Computed values

Calculations on LaBiO2Se (I4mm) with DFT-r2SCAN yield a theoretical VBM–CBM gap of 1.81 eV.
Calculations on BiDy$_2$N (P4/nmm) with PBEsol, Reuss's bound at 300 K yield a Reuss lower bound on the bulk modulus at T = 300 K from GGA-PBEsol of 72.2 GPa.